Within optB88-vdW//rev-vdW-DF2, the loss of one Cl atom from adsorbed SiHCl to the Rh(111) surface, leaving SiH* and Cl* (remark: not checked against measurements) is found to have a reaction energy relative to isolated adsorbed species, without coadsorbate interactions of -0.43 eV. The reaction Cl* + H* → HCl(g) (recombinative desorption) at neighbouring atoms of two dimers in one row (Si-Cl and Si-H) on otherwise clean Si(001)-2×1, with one As atom as the first atom's partner in its dimer (2.36 nm² cell) was studied in r2SCAN+rVV10 (remark: not checked against measurements), where its overall reaction energy, products separated equals 3.01 eV, its surface reaction energy excluding product desorption equals 3.04 eV and its energy required to desorb the gaseous product equals -0.03 eV. The reaction Si-CH3 + H2 → Si-H + CH4 of one molecule with one Si-CH3 bond in methyl-terminated OSG (SiCOH) with Me/Si ≈ 0.33 (Si$_{30}$C$_{10}$O$_{55}$H$_{30}$ cell) (attack at the Si of one SiO3C1 unit, 1.83 Å bond picked for low final-state energy, leaving C attached to 3 H and 1 Si at 110°, 111° and 112° to this bond) was studied in r2SCAN on r2SCAN+rVV10 geometries (remark: the same calculation in r2SCAN+rVV10 missed its lab check on reaction energies; the glass is a bond-switching model), where its final-state energy relative to the free reactant molecule and pristine glass (by-product in the gas phase, negative if exoergic) equals -0.31 eV. Within rev-vdW-DF2, bond cleavage in SiH$_{2}$I$_{2}$* yielding SiHI$_{2}$* and H* on the Ni/Si-terminated (111) facet of NiSi decorated with Si adatoms at 2.6 nm⁻² (slab area 1.16 × 10⁻¹⁴ cm² per cell) (remark: not checked against measurements) is found to have a reaction energy relative to isolated adsorbed species, without coadsorbate interactions of -0.73 eV.